DFT results

When the (10-10) surface of Al3Ag2La [No. 191] is calculated with RPA, on RPBE's structures, the H adsorption energy (RPA) is -0.52 eV. We ran RPA, on RPBE's structures on the (001) surface of Pd4AgAl [C2/m] and found that its H adsorption energy (RPA) is -0.32 eV, its CO adsorption energy (RPA) is -1.07 eV and its E_ads(H) − E_ads(CO) (RPA) is 0.76 eV.